Calculated properties

Within r2SCAN, Ca₂CdAs₂ (space group Cmc2₁) is found to have a large-polaron binding energy for holes of 20 meV and an electron Fröhlich polaron binding energy of 12 meV.

Ag₂Al₂Te₃Se (space group C2) was studied in r2SCAN, where its large-polaron binding energy for holes equals 13 meV and its electron Fröhlich polaron binding energy equals 8 meV.